Calculated properties

Within HSEsol, In2AlP2Bi (No. 156) is found to have a calculated E_gap of 0.00 eV. thallium indium sulfide (No. 166) was studied in PBE, where its hole effective mass (harmonic mean over directions) equals 0.266 m0. HfSnZr2O6Se2 (No. 42) was studied in r2SCAN, where its formation energy from the elements equals -2.63 eV per atom. Within PW91, YScGaN3 (No. 44) is found to have an electron band mass of 0.36 m0. Sc2InN3 (No. 139) was studied in PET-OMat-S (machine-learned potential), where its VRH shear modulus G equals 117.3 GPa, its polycrystalline Young's modulus (Hill) equals 288.9 GPa, its c11 equals 364.5 GPa, its c12 equals 66.96 GPa, its c13 equals 116.8 GPa and its c33 equals 283.9 GPa. SrCoOS (No. 47) (at 4 GPa) was studied in PBE, where its DOS near EF (about ±0.2 eV) equals 0.658 states/eV per atom, its mean Fermi velocity ⟨vF⟩ equals 3.361 10⁵ m/s, its spin polarization P close to the Fermi level equals -75.70 % and its maximum local spin moment equals 1.810 Bohr magnetons. Within Tersoff (force field), ordered Ge0.9Si0.1 (No. 160) (+0.75% shear strain between [1-100] and [0001]) is found to have a strain energy per atom of 0.188 meV/atom and a shear stress of 0.376 GPa. ordered Ga0.6Al0.4As (No. 44) was studied in PBE+D3+SOC, where its calculated direct gap Eg,dir equals 1.090 eV. As measured, Ga0.6Al0.4As (alloy, F-43m) has a band gap of 1.92 eV (film, 296 K, band-edge photoluminescence peak energy, composition by AES).